HSE06 predicts that Sn_{In} in scandium indium telluride (Sc10In3Te3) (P-62m, #189) (1-in-6 replacement) has a substitution energy of -0.57 eV.
SOGGA predicts that the (110) facet of Mn-Fe-Ni compound MnFe5Ni4 (P4mm, #99) (d_slab = 6.9 Å) (remark: doubtful: the run may have ended in a false, metastable or unconverged electronic or spin state) has a WF of 4.53 eV.
AM05 gives lead aluminum sulfide (PbAl2S4) (P4/nbm, #125) a mean atomic volume of 23.0 Å3/atom.
r2SCAN gives vanadium at the copper position in chalcopyrite CuGaTe2 (I-42d, #122) (1-in-10 replacement) a unit cell dimension a of 6.078 Å, a c of 11.99 Å, a mean distance between the dopant and its 4 nearest neighbours of 2.694 Å and a lattice volume change on a per-atom basis of 1.331 %.
SevenNet-0 (machine-learned potential) gives H_{i}^{×} in cesium lithium cadmium oxide (CsLiCdO2) (C2/m, #12) (30-atom host supercell, chemical potentials taken from the elemental phases) a formation energy of -0.16 eV.
PBEsol predicts that Ge_{Sb} in Al3PAsSb (P3m1, #156) (biaxially strained by +2.4% in the ordered crystal's own (0001) plane, 1 out of 4) has a substitution energy of 0.68 eV.
LDA predicts that the Ru-Co compound Ru2Co3 (P3m1, #156) has a DOS within ~0.4 eV of EF of 1.148 states/eV per atom, a spin polarization around the Fermi energy of -13.42 % and a highest spin magnetic moment among all atomic sites of 1.622 μ_B.
mBEEF predicts that V_{Mg}^{×} in Mg2SeTe (R-3m, #166) (supercell of 52 atoms) has a calculated largest energy gap near the Fermi level of 1.114 eV and a calculated electronic gap between occupied and empty levels of 0.000 eV.
LDA (VWN) predicts that the (110) surface of LaYAgZn (F-43m) (15.5 Å film) (remark: doubtful: it includes the strain energy of another functional's geometry) has a specific surface energy of 1.02 J m-2.
EV93 gives strontium magnesium palladium germanide (Sr2MgPd3Ge4) (C222, #21) a DOS within ~0.4 eV of EF of 0.476 states/eV per atom.
r2SCAN gives the (100) facet of beryllium cadmium sulfide (BeCd3S4) (I-42m, #121) (d_slab = 14.0 Å) an electron affinity (EA) of 5.30 eV.
PBEsol gives W_{Hf} (14-fold site) in Hf-Ni-Cu-Al compound Hf2NiCu3Al2 (P3m1, #156) (1-in-8 replacement) a substitution energy of 2.17 eV.
PBEsol predicts that the (11-20) surface of ilmenite-type ZnSiO3 (R-3) (9.5 Å film) has a specific surface energy of 1.28 J m-2.
rVV10 gives V_{Na}^{×} (site 2 of 2) in sodium thallium indium sulfide (Na2TlInS4) (P2/m, #10) (supercell of 32 atoms) (remark: doubtful: the moment doesn't fit the electron count, so bands are partly filled on this k-mesh) a total magnetization of the cell of 0.670 μ_B and a highest spin magnetic moment among all atomic sites of 0.044 μ_B.
PBEsol predicts that the (110) facet of Zr-Ta-Ga compound ZrTa3Ga2 (Fmm2, #42) (d_slab = 4.5 Å) has a WF of 4.08 eV.
r2SCAN predicts that Hf3TaSiGe (Aem2, #39) has a unit cell dimension a of 9.044 Å, a length of lattice vector b of 5.214 Å, a c of 9.209 Å, a mass per unit volume of 12.50 g/cm3, an avg. NN distance rNN of 2.697 Å and a mean interatomic distance between germanium and its 10 nearest neighbouring atoms of 2.742 Å.
PET-MAD-S 1.6+D3(BJ) (machine-learned potential) gives Hg_{Ga} (site 2 of 2) in indium gallium aluminum antimonide (InGa2Al3Sb6) (Cm, #8) (1-in-6 replacement) a substitution energy of 0.87 eV.
LDA gives C_{i}^{×} in In-Bi compound In4Bi3 (R-3, #148) (28-atom supercell, In-rich conditions) (remark: doubtful: it includes the strain energy of another functional's geometry) a formation energy of 3.02 eV.
HSE06 predicts that Al substituting for Cd in CdHg2SeTe2 (C2) (1 in 4) (remark: doubtful: it includes the strain energy of another functional's geometry) has a substitution energy of 0.86 eV.
HSE06 predicts that the (100) surface of SrCoSi (P4/nmm) (7.7 Å film) has a WF of 3.28 eV.
GAM gives the (100) surface of BaAgSb (I41md) (4.7 Å film) (remark: doubtful: it includes the strain energy of another functional's geometry) a specific surface energy of 0.44 J m-2.
PBEsol gives a (110) slab of Hf-Ru-Zn compound Hf3RuZn2 (t ≈ 9 Å, outermost Ru atoms replaced with Co) a WF of 4.20 eV.
WC gives the (110) surface of Mg3RhAg2 (P4/mmm) (11.2 Å film) (remark: doubtful: it includes the strain energy of another functional's geometry) a specific surface energy of 1.33 J m-2.
EV93 predicts that the (010) facet of Hf-Zn compound Hf5Zn (Cmmm, #65) (d_slab = 6.5 Å) has a DOS within ~0.2 eV of EF of 1.894 states/eV per atom.
PBEsol gives cesium lithium antimonide (CsLi2Sb) (Pmmn, #59) an elastic Debye temperature θD of 178.2 K.
HSE06 predicts that the (11-20) facet of vanadium hafnium tantalum carbide (VHf2TaC4) (R-3m, #166) (d_slab = 4.7 Å) has a calculated E_gap of 0.00 eV.
HSE06 predicts that In_{As} in tetragonal Cu3AsS4 (1-in-4 replacement) has a DOS within ~0.4 eV of EF of 0.310 states/eV per atom.
MACE-MPA-0 (machine-learned potential) gives Bi_{Te} (site 6 of 8) in cadmium mercury telluride (Cd3Hg5Te8) (Cm, #8) (1-in-16 replacement) a substitution energy of 1.08 eV.
PBEsol predicts that the Ir-Rh-Co-Al compound IrRh2CoAl4 (R-3m, #166) has a mean atomic volume of 12.8 Å3/atom.
HSE06 gives the (0001) facet of Ta-W compound Ta3W (R-3m, #166) (d_slab = 3.8 Å) a DOS within ~0.2 eV of EF of 0.585 states/eV per atom.
HSE06 gives hafnium zirconium oxide (Hf3ZrO8) (I-42m, #121) a calculated largest energy gap near the Fermi level of 6.119 eV and a calculated electronic gap between occupied and empty levels of 6.119 eV.
r2SCAN predicts that C substituting for N in Sc3InN2 (P63/mmc) (1 in 12) has a unit cell dimension a of 3.244 Å, a c of 20.11 Å, a mean distance between the dopant and its 6 nearest neighbours of 2.259 Å and a lattice volume change on a per-atom basis of 0.906 %.